{"compound": "SrHfO₃-based perovskite alloy with 1 Na on the Sr sublattice and 1 F on the O sublattice per 8 formula units", "system": "configuration: lowest-energy found, stress: none, space group: Pm, axes: pseudocubic (a ≤ b ≤ c)", "method": "DFT-LDA", "remark": "not checked against measurements; includes local shifts around the defects", "mean polar displacement of Hf along a [Å]": 0.021, "mean polar displacement of Hf along b [Å]": 0.000, "mean polar displacement of Hf along c [Å]": 0.009, "ionic polarization from formal charges [μC/cm²]": 2.6}